Simulation summary

BaWN3 (space group P1), C substituting for N (site 5 of 6), 1 in 18
functional: DFT (r2SCAN)
a: 3.736 angstrom
unit-cell edge length b: 6.597 angstrom
cell length c: 6.901 angstrom
mean separation between the doped site and its nearest neighbour (NN): 1.360 angstrom
volume change per atom: 0.812 %